First-principles data

YMoN3 in Ama2 by mBEEF (remark: doubtful: it includes the strain energy of another functional's geometry) -> formation energy per atom -1.1 eV/atom
Ba2NF in R-3m by DFT-HSE06 (remark: doubtful: it includes the strain energy of another functional's geometry) -> formation energy per atom -1.8 eV/atom
Ca2Ni in Cmcm by DFT-PBEsol -> formation energy per atom -0.1 eV/atom
Cl5NiRb2 in I4mm by DFT-r2SCAN -> formation energy per atom -1.6 eV/atom
ordered Cs0.75Na0.25Te in Immm by DFT-PBEsol -> formation energy per atom -0.8 eV/atom
HfTiSn in P-62m by MACE-MPA-0 (machine-learned potential) -> formation energy per atom -0.3 eV/atom
Ge2RuSc6 in P-62m by DFT-HSE06 (remark: doubtful: it includes the strain energy of another functional's geometry) -> formation energy per atom -0.7 eV/atom
ZnCd3Se4 in Amm2 by PET-MAD-S 1.6 (machine-learned potential) -> formation energy per atom -0.7 eV/atom
AgSn in I4/m by DFT (LDA) (remark: doubtful: it includes the strain energy of another functional's geometry) -> formation energy per atom 0.1 eV/atom
Pt3Rb2Se4 in Fmmm by DFT-PBEsol -> formation energy per atom -0.7 eV/atom
CuMgSb in P63mc by MS0 (remark: doubtful: it includes the strain energy of another functional's geometry) -> formation energy per atom -0.3 eV/atom
CuNi2Ru2 in I4/mmm by DFT-HSE06 (remark: doubtful: it includes the strain energy of another functional's geometry) -> formation energy per atom 0.2 eV/atom
lanarkite (O5Pb2S) by DFT-r2SCAN -> formation energy per atom -1.5 eV/atom; vs experimental value: formation enthalpy -1182 kJ/mol (lanarkite, 298 K)
Cd3Zn3Te4Se2 in Cm by PET-OMat-S (machine-learned potential) -> formation energy per atom -0.5 eV/atom
Y2CN2O2 in P-3m1 by r2SCAN+rVV10 -> formation energy per atom -2.5 eV/atom
NiAuSn8Sb10 in Cmmm by vdW-DF2 (remark: doubtful: it includes the strain energy of another functional's geometry) -> formation energy per atom 0.2 eV/atom